PBEsol run on OH-terminated α-cristobalite SiO₂(101) with 4.9 single Si-OH groups per nm², band of the antisymmetric Si-O stretch of O bonded to two Si (one mode per cell) at the reacting site before the step O-SiMe3* + Al2Me6 → O-Al2Me5* + SiMe4 (earlier: SiMe3(NMe2) binds at O-H and loses NMe2 as HNMe2), slab model with a cell area of 1.6 nm² finished: mean internuclear distance r of the bonds taking part in the stretch = 1.637 Å